α-cristobalite SiO2(101) surface with 2.4 OSi(CH3)3 and 2.4 OH groups per nm², C atom (bonded to 3 H and Ga; one of 3 alike) of intact adsorbed GaMe3, surface coverage 0.61 nm⁻² by HSE06 ΔSCF on r²SCAN+rVV10 geometries (remark: not checked against measurements; one of several forms of this termination) => C 1s CLS (ref.: C bonded to 3 H and Ga in GaMe3 gas) -1.51 eV